At the HSE06 + SOC level, famatinite (Cu3SbS4) shows a conduction-band effective mass along the lightest axis of 0.29 m0, an electron effective mass along the heaviest direction of 0.39 m0, an electron DOS mass m_de of 0.38 m0, a conduction band effective density of states N_c at 300 K of 5.9e+18 cm^-3, a hole eff. mass of 0.64 m0 and a hole effective mass along the lightest direction of 0.62 m0.

At the HSE06 + SOC level, monoclinic Ag2ZnSnTe3S in No. 8 shows a conduction-band effective mass along the lightest axis of 0.10 m0, an electron effective mass along the heaviest direction of 0.16 m0, an electron DOS mass m_de of 0.11 m0, a conduction band effective density of states N_c at 300 K of 9.5e+17 cm^-3, a hole eff. mass of 0.35 m0 and a hole effective mass along the lightest direction of 0.15 m0.

At the DFT-HSE06 level, rhombohedral SrRu2O8 in No. 148 shows a conduction-band effective mass along the lightest axis of 6.0 m0, an electron effective mass along the heaviest direction of 16 m0, an electron DOS mass m_de of 7.5 m0, a conduction band effective density of states N_c at 300 K of 5.2e+20 cm^-3, a hole eff. mass of 14 m0 and a hole effective mass along the lightest direction of 11 m0.

At the HSE06 + SOC level, rhombohedral ScInSe2 in No. 160 shows a conduction-band effective mass along the lightest axis of 0.30 m0, an electron effective mass along the heaviest direction of 0.43 m0, an electron DOS mass m_de of 1.2 m0, a conduction band effective density of states N_c at 300 K of 3.3e+19 cm^-3, a hole eff. mass of 0.22 m0 and a hole effective mass along the lightest direction of 0.11 m0.

At the HSE06 + SOC level, trigonal Ge5As2Te8 in No. 164 shows a conduction-band effective mass along the lightest axis of 0.37 m0, an electron effective mass along the heaviest direction of 7.7 m0, an electron DOS mass m_de of 1.0 m0, a conduction band effective density of states N_c at 300 K of 2.6e+19 cm^-3, a hole eff. mass of 0.11 m0 and a hole effective mass along the lightest direction of 0.074 m0.

According to HSE06 + SOC, monoclinic AgCuO2 in No. 12 has a conduction-band effective mass along the lightest axis of 0.72 m0, an electron effective mass along the heaviest direction of 5.9 m0, an electron DOS mass m_de of 3.1 m0, a conduction band effective density of states N_c at 300 K of 1.4e+20 cm^-3, a hole eff. mass of 1.2 m0 and a hole effective mass along the lightest direction of 0.56 m0.

At the DFT-HSE06 level, tetragonal Al2IrO6 in No. 136 shows a conduction-band effective mass along the lightest axis of 1.8 m0, an electron effective mass along the heaviest direction of 3.4 m0, an electron DOS mass m_de of 3.6 m0, a conduction band effective density of states N_c at 300 K of 1.7e+20 cm^-3, a hole eff. mass of 1.8 m0 and a hole density-of-states effective mass of 3.2 m0.

According to HSE06 + SOC, BiInS in C2/m has a conduction-band effective mass along the lightest axis of 0.10 m0, an electron effective mass along the heaviest direction of 0.34 m0, an electron DOS mass m_de of 0.23 m0, a conduction band effective density of states N_c at 300 K of 2.7e+18 cm^-3, a hole eff. mass of 0.21 m0 and a hole effective mass along the lightest direction of 0.090 m0.